DFT results

Cd2CsKLi2O4 [No. 8] was studied in DFT-PBEsol, where its mean electronic relative permittivity equals 4.028 and its long-wavelength refractive index (mean over directions) equals 2.007. The (100) surface of TaMo10 intermetallic [No. 12] (16.8 Å thick layer) was studied in DFT-r2SCAN, where its density of states within about 0.2 eV of the Fermi level equals 0.655 states/eV per atom. The (001) surface of Ag5In4 intermetallic [No. 2] (8.8 Å thick layer) was studied in optPBE-vdW, where its density of states within about 0.2 eV of the Fermi level equals 0.416 states/eV per atom. The (110) surface of Ba2Sr8Mg intermetallic [No. 12] (12.1 Å thick layer) was studied in DFT-HSE06, where its work function equals 2.42 eV. Within DFT (LDA), Ag substituting for Au (next to 6 Al and 3 Sc) in ScAuAl [P-62c] (1 in 12) (remark: doubtful: it includes the strain energy of another functional's geometry) is found to have a substitution energy of 1.13 eV. the cesium rubidium indium bromide CsRbInBr5 [No. 47] was studied in DFT-PBEsol, where its mean electron mass equals 0.45 m_e. The (100) surface of TiPt5 intermetallic [No. 65] (7.7 Å thick layer) was studied in AM05, where its work function equals 4.97 eV. Within r²SCAN+D4, the (11-20) surface of sodium sulfhydrate (NaHS) [No. 160] (6.6 Å thick layer) is found to have a surface energy of 0.35 J/m2. A neutral Ti vacancy in Ti6Ru7Al16 [Fm-3m] (29-atom cell, from the pure elements) was studied in LAK (remark: doubtful: it includes the strain energy of another functional's geometry), where its defect formation energy equals 1.97 eV. Within DFT-PBEsol, the (010) surface of lithium uranium bromide Li2UBr6 [No. 12] (11.7 Å thick layer) is found to have a largest spin moment on one atom of 1.919 μB. Within SevenNet-l3i5 (machine-learned potential), HfInSe2 [R3m] is found to have a lowest optical phonon at the zone centre (negative if imaginary) of -30.26 cm⁻¹. CrTiZrN3 [I4mm] was studied in DFT-PBEsol, where its net moment equals 0.36 μB/atom. Within OFR2, substitutional Ta on the Zr site (site 1 of 2) in zirconium tungsten titanium carbide Zr2WTi2C5 [No. 160] (1-in-8 replacement) is found to have a density of states within about 0.4 eV of the Fermi level of 0.268 states/eV per atom. Substitutional Zn on the Cu site (site 1 of 3) in lanthanum nickel copper silicide La2NiCu3Si4 [No. 115] (1-in-9 replacement) was studied in SOGGA11, where its density of states within about 0.4 eV of the Fermi level equals 0.364 states/eV per atom. Within HSE06+D3(BJ), V2MoTe6 [C2/m] is found to have a density of states within about 0.2 eV of the Fermi level of 0.219 states/eV per atom. Within DFT-r2SCAN, the (10-11) surface of barium calcium bismuth bromide BaCaBiBr [No. 166] (9.0 Å thick layer) is found to have a surface energy of 0.46 J/m2.